amorphous ternary oxide containing indium and gallium in a mole ratio of 1 to 5, O atom (neighbours Ga at 1.84 Å (which has 5 O), Ga at 1.88 Å (5 O), Ga at 1.95 Å (4 O); 2.47 Å from the defect) at an O vacancy holding one H (charge -1; as H on metal; the missing O was bonded to 3 Ga; nearest metals Ga at 2.1 Å, Ga at 2.2 Å, Ga at 2.3 Å, Ga at 3.1 Å and Ga at 3.7 Å) by DFT-r2SCAN (remark: such values missed their lab check; a learned potential made the glass; metals trap two of the electrons, and in HSE06 such forms are almost never as stable as charge +1; includes a lasting rearrangement of the glass) -> quadrupole coupling C_Q of ¹⁷O 6.03 MHz, field-gradient asymmetry η 0.14